| Compound | Case | Theory | Remark | Result |
|---|---|---|---|---|
| non-crystalline In-Zn oxide of metal composition In:Zn = 1:2 | Zn atom (bonded to 4 O at 1.89 to 2.03 Å) (the higher in coupling of 2 such), defect-free, quenched sample 7 | r²SCAN | such values missed their lab check; a learned potential made the glass; the sign means little, as η is near 1 | ⁶⁷Zn NMR quadrupolar coupling parameter C_Q 16.9 MHz; electric-field-gradient (EFG) asymmetry η 0.99 |
| non-crystalline Ga-Zn oxide of metal composition Ga:Zn = 1:1 | Zn atom (bonded to 4 O; 2.39 Å from the defect) at interstitial H (charge +1; as a hydroxyl; nearest metals Zn at 2.4 Å, Ga at 2.4 Å, Zn at 2.4 Å, Ga at 2.6 Å and Zn at 3.0 Å) | LAK on r²SCAN geometries | such values missed their lab check; a learned potential made the glass; the sign means little, as η is near 1 | ⁶⁷Zn NMR quadrupolar coupling parameter C_Q -21.8 MHz |